Calculated properties

formula; space group; system; measured; functional; remark; work function [eV]
trigonal NbSeTe; P-3m1, trigonal; 2D slab, 2 layers thick; -; PBE+rVV10L; -; 5.03
orthorhombic Zr2PtNi; Amm2, orthorhombic; (010) face, thickness t = 5.1 Å; -; vdW-DF-cx; -; 3.43
tetragonal GaSb; I-4m2, tetragonal; (100) face, thickness t = 16.3 Å; GaSb (F-43m): work function 4 eV (single crystal, (100) face, p-type); r2SCAN+D3(BJ); -; 4.34
rhombohedral PbSiGe2; R3m, rhombohedral; (11-20) face, thickness t = 8.5 Å; -; GGA-PBE; doubtful; 4.50
TiCu; P-6m2; (11-20) surface, 8.1 Å film; -; GGA-PBE; -; 3.19
tetragonal AgCuSn; I4/mmm, tetragonal; (001) face, thickness t = 6.3 Å; -; r²SCAN; doubtful; 4.11
WC-type NbN; P-6m2, hexagonal; (11-20) face, thickness t = 8.9 Å; NbN (phase not stated): work function 3.92 eV; GGA-PBE; -; 4.06
AuNiSn; -; (001) film, about 12 Å thick, with Pb for the outermost Sn; -; r2SCAN+rVV10; -; 4.21
orthorhombic TaW; Cmmm, orthorhombic; (100) face, thickness t = 9.6 Å; -; GGA-PBE; -; 3.99
BN; -; O atom occupying a N lattice site (O_N) in a sheet, 1 of 16 replaced; -; GGA-PBE; -; 1.29
rhombohedral IrCoSi4; R-3m, rhombohedral; (11-20) face, thickness t = 5.8 Å; -; GGA-PBE; -; 4.83
trigonal ReSSe; P-3m1, trigonal; 2D slab, 4 layers thick; -; LDA; -; 4.52